{"formula": "rocksalt scandium monobismuthide", "xc": "PBE", "lattice constant a [Å]": 6.033, "density [g/cm³]": 7.683, "mean distance to the nearest neighbour [Å]": 3.016, "expt.": "a = 5.954 Å (NaCl type, X-ray diffraction)"}